DFT results

monoclinic KAc2(IO6)(O2) (P2/m)
functional: r²SCAN
number of 3p electrons per potassium atom in filled states: 6.0
occupied K 3p band center relative to the valence band maximum: -12.29 eV
number of 6d electrons per actinium atom in filled states: 1.0
occupied Ac 6d band center relative to the valence band maximum: -3.12 eV
number of 5f electrons per actinium atom in filled states: 0.4
occupied Ac 5f band center relative to the valence band maximum: -2.66 eV

rhombohedral MgPd3Sn3 (R-3)
functional: r²SCAN
number of 4d electrons per palladium atom in filled states: 9.4
DOS-weighted average of E − EF over occupied Pd 4d states: -3.56 eV
number of 5s electrons per tin atom in filled states: 1.4
DOS-weighted average of E − EF over occupied Sn 5s states: -7.76 eV
number of 5p electrons per tin atom in filled states: 2.7
DOS-weighted average of E − EF over occupied Sn 5p states: -3.43 eV

monoclinic Au3Zn2Al2 (C2/m)
functional: r²SCAN
magnitude of CQ(Al): 4.26 MHz
position of the highest-frequency peak in the aluminum NQR spectrum: 1.22 MHz

orthorhombic Co2Ni (Immm)
functional: r²SCAN
dNN(Co–Co): 2.42 angstrom
dNN(Ni–Ni): 2.42 angstrom

C8H24Cl2N2O (C2/c)
functional: r²SCAN
Eg (r2SCAN, no SOC): 6.04 eV

Sc5Al2Sn (I4/mcm)
functional: r²SCAN
N_3d(EF) of Sc in states/(eV·Sc atom): 0.77
N_3p(EF) of Al in states/(eV·Al atom): 0.26
N_5s(EF) of Sn in states/(eV·Sn atom): 0.001
N_5p(EF) of Sn in states/(eV·Sn atom): 0.076

tetragonal NiCu6Au (P4/mmm)
functional: r²SCAN
N(EF) including spin-orbit coupling: 0.27 per eV per atom

tetragonal BaPd2In2 (P4/nmm)
functional: r²SCAN
N_5d(EF) of Ba in states/(eV·Ba atom): 0.55
N_4d(EF) of Pd in states/(eV·Pd atom): 0.20
N_5s(EF) of In in states/(eV·In atom): 0.068
N_5p(EF) of In in states/(eV·In atom): 0.69

orthorhombic P3N3Br3F3 (Cmc21)
functional: r2SCAN+rVV10
calculated min. direct gap: 5.04 eV

monoclinic Pd8GaTe2 (C2/m)
functional: r²SCAN
optical dielectric constant (real part, 633 nm): -2.6
dielectric loss factor ε″ at 633 nm wavelength: 18

Ce2(CN2)N2 (P-3m1)
functional: r2SCAN + spin-orbit coupling
SOC-induced valence-band spin splitting: 0.00 meV
linear-in-k valence-band spin-splitting parameter: 0.00 eV Å
SOC-induced conduction-band spin splitting: 0.00 meV
spin-splitting parameter α of the conduction band: 0.00 eV Å

orthorhombic Cs2MgZnP2 (Ibam)
functional: r2SCAN+rVV10
Cs-site Vzz: 2.24 ×10²¹ V/m²
Cs quadrupolar asymmetry parameter ηQ: 0.70
magnitude of CQ(Cs): 0.186 MHz
position of the highest-frequency peak in the cesium NQR spectrum: 0.038 MHz
Mg-site Vzz: 0.83 ×10²¹ V/m²
Mg quadrupolar asymmetry parameter ηQ: 0.47